Calculated properties

compound & space group & method & remark & E$_{form}$ [eV per atom] \\
\hline
MgTaIrZn & F-43m & RPA@r2SCAN & - & -0.3 \\
HfS$_6$Sn$_3$Te$_2$ & P3m1 & HSE06+D3(BJ) & - & -0.7 \\
SrIr2As2 & I4/mmm & DFT (r2SCAN) & - & -0.7 \\
O$_6$PbSr$_2$Zr & Pm & r2SCAN+rVV10 & - & -2.7 \\
Ba$_4$O$_{10}$Si$_3$ & I4/mmm & DFT (r2SCAN) & - & -2.8 \\
Hf$_3$Sn$_2$TiZr$_2$ & Fmmm & PET-OMat-S (machine-learned potential) & - & -0.3 \\
AuPtRhTi & Pmmm & DFT (r2SCAN) & - & -0.7 \\
Al$_3$CuNi$_2$ & P$\bar{3}$m1 & TM & - & -0.5 \\
Nb3N & P-6m2 & rMS-RPBEl & - & -0.3 \\
ordered SnS$_{1.5}$Te$_{0.5}$ & P3m1 & DFT (LDA) & doubtful: it includes the strain energy of another functional's geometry & -0.3 \\
Br$_3$Cs$_2$FH$_2$ & Fmm2 & optB88-vdW & - & -1.8 \\
ILiO$_6$Ti$_2$ & R3 & RPA@r2SCAN & - & -2.1 \\
Ca$_2$Rh$_3$Zn & R$\bar{3}$m & PET-MAD-S 1.6 (machine-learned potential) & - & -0.5 \\
Ge$_2$Ni$_2$PdRh & P4mm & r2SCAN+rVV10 & - & -0.5 \\
ScCo2Pb & Fm-3m & DFT (LDA) & - & -0.2 \\
N$_2$OTaY & Ima2 & MACE-MPA-0 (machine-learned potential) & - & -2.0 \\